DFT results

HSE06 hybrid DFT gives the beryllium–beryllium complex (Be_{B}–Be_{B}) in h-boron nitride (space group P6₃/mmc) (at the measured lattice, charge -1, spin 1/2, about C2 symmetry, nucleus: B with 3 N at 1.41 to 1.44 Å, 1.41 Å from the atom with the most spin) (remark: in a test radical the isotropic part was over 25% off the all-electron value) a ¹¹B isotropic HFCC of -23.9 MHz and a dipolar hyperfine coupling T of ¹¹B (A∥ = a_iso + 2T) of 3.37 MHz.